Task: estimate the r2SCAN+D3(BJ) result for SnPtS$_3$Se (space group Cm) (uniaxial [001] strain of +2%).
Answer: atomic volume 22.3 Å3/atom

Q: What does rMS-RPBEl give for CoAl3 (space group Cmcm)?
A: The atomic volume is 13.8 Å3/atom.

Q: What does r2SCAN+rVV10 give for MgBiSbF$_{12}$ (space group P1) (biaxial ε$_∥$ = +1.5%, (001) plane)?
A: The energy relative to the unstrained structure is 1.123 meV/atom and the avg. in-plane stress (+ = tension) is 0.894 GPa.

Task: estimate the DFT-r2SCAN result for AlNbO$_4$ (space group Cmmm) (biaxial ε$_∥$ = -1%, (100) plane).
Answer: energy relative to the unstrained structure 4.366 meV/atom and avg. in-plane stress (+ = tension) -6.663 GPa

Task: estimate the rVV10 result for SnSe (space group Fmm2) (external pressure of 2 GPa) (remark: without LO-TO splitting).
Answer: ω$_{max}$(Γ) 158 cm^-1

Task: estimate the TASK result for MoPtO$_4$ (space group I4$_1$md) (same cell size and shape as MnPtO$_4$).
Answer: D(E) averaged from about 0.4 eV below to about 0.4 eV above E$_F$ 0.486 states/eV per atom

Task: estimate the MACE-MPA-0 (machine-learned potential) result for NaCuHgSnS$_4$ (space group I$\bar{4}$).
Answer: atomic volume 24.7 Å3/atom

Q: What does PET-OMat-S (machine-learned potential) give for YLaInSn (space group F$\bar{4}$3m) (same cell size and shape as CaLaInSn)?
A: The softest optical mode frequency at q = 0 (negative if unstable) is 95.96 cm^-1.